DFT results

r²SCAN predicts that K2Sc6Se6S3 [P-31m] has a magnetic moment per atom of 0.0 μB/atom.
HSE gives NaPrTe2 [R-3m, no. 166] (remark: 4f levels left out) a calculated smallest direct band-gap energy Eg,dir of 2.71 eV and a calculated band gap including spin-orbit coupling of 1.43 eV.